Simulation summary

Compound, Space group, Functional, Calculated energy gap [eV]
Ca₂Zn₂O₂SeTe, P3m1, DFT (PBEsol), 0.85
Li₄AgAu₃O₄, C2/m, hybrid DFT (HSE06), 1.67